DFT results

crystal & space group & method & p-type Fermi level limit above Ev [eV] & n-type doping limit below the conduction band minimum [eV] \\
\hline
TlYTe2 & R-3m & the study of doping limits (r²SCAN+rVV10, against HSE06's band edges) & -1.04 & 0.36 \\
ScGaO3 & C2/m & the study of doping limits (r²SCAN, against HSE06's band edges) & 0.84 & 0.25 \\